According to r²SCAN+D3(BJ)-ATM, MgCd2Zn2Se5 (R3m) has a V/N of 25.5 Å3/atom.
According to MACE-MPA-0+D3(BJ) (machine-learned potential), Sn6Se11S (Cm) has a V/N of 25.5 Å3/atom.
According to HSE06, neutral v$_\text{O}$ (next to 3 Fe and 1 Mn) in MnZnFe$_{4}$O$_{8}$ (F$\bar{4}$3m) (relative to the pure elements, supercell of 28 atoms) (remark: doubtful: it includes the strain energy of another functional's geometry) has a formation energy E$_{f}$ of 3.99 eV.
According to HSE06, Mg$_{3}$Ag$_{2}$Ga$_{4}$Al$_{2}$ (P$\bar{3}$m1) has a DOS within ~0.4 eV of E$_{F}$ of 0.228 states/eV per atom.
At the PBEsol level, the (100) surface of Ti2VC3 (I4/mmm) (7.5 Å film) shows a DOS within ~0.2 eV of E$_{F}$ of 0.370 states/eV per atom.
According to MS0, Hf$_{2}$V$_{3}$Co (R$\bar{3}$m) has a DOS within ~0.4 eV of E$_{F}$ of 0.950 states/eV per atom.
At the HSE06 level, S$_\text{O}$ (site 1 of 2) in Sr$_{3}$IrO$_{6}$ (R$\bar{3}$) (substituted fraction x = 1/24) (remark: not the ground state) shows a theoretical largest spacing between adjacent energy levels near the Fermi level of 1.792 eV, a theoretical HOMO-LUMO gap of 1.792 eV, a M$_{tot}$ per cell of 12 μ_B and a largest local magnetic moment (spin contribution) of 1.484 μ_B.
At the PBEsol level, Y2Pt3PdGe4 (C222) shows a DOS within ~0.4 eV of E$_{F}$ of 0.484 states/eV per atom.
At the HSE06 level, CdZn$_{4}$Se$_{4}$Te (Imm2) shows a length of lattice vector a of 4.141 Å, a b of 4.159 Å, a cell parameter along the c axis of 29.45 Å, a volumetric mass density of 5.353 g/cc, a mean nearest-neighbor separation of 2.517 Å and a shortest interatomic distance of 2.485 Å.
At the HSE06 level, neutral v$_\text{Zn}$ (9-fold site) in MgScZn$_{3}$ (P2$_{1}$/m) (supercell size: 40 atoms) shows a DOS within ~0.4 eV of E$_{F}$ of 0.397 states/eV per atom.
At the HSE06 level, a PtNi$_{2}$Cu$_{3}$(11$\bar{2}$0) slab (P$\bar{6}$m2) (6.4 Å slab) shows a theoretical E$_{g}$ of 0.00 eV.
According to PBEsol, Sr4RuO6 (R-3c) has a net spin moment of 0.18 μ_B/atom.
At the HSE06 level, the (100) surface of ZrMn2B2 (I4/mmm) (11.8 Å film) shows a theoretical E$_{g}$ of 0.00 eV.
According to HSE06, Al$_{2}$Te$_{2}$Se (I4$_{1}$md) has a theoretical E$_{g}$ of 2.40 eV.
According to PET-OMat-S (machine-learned potential), neutral Y$_\text{Pt}$ in YPt$_{2}$Ni$_{3}$ (P6/mmm) (relative to the pure elements, supercell of 36 atoms) has a formation energy E$_{f}$ of 0.74 eV.
At the PBEsol level, the (11-20) surface of Pb3Sn2Se4Te (R3m) (4.3 Å film) shows an E$_{vac}$ − E$_{VBM}$ of 4.76 eV.